Computed values

hafnium zirconate in #7, Co substituting for Hf, polar orthorhombic phase, Hf and Zr in alternate (001) planes, charge -1, spin 2, about C1 symmetry, nucleus: Co with 6 O at 1.86 to 2.22 Å, part of the defect and with the most spin; r2SCAN on HSE06 geometries (remark: not checked against measurements); quadrupole coupling eQVzz/h of ⁵⁹Co 157 MHz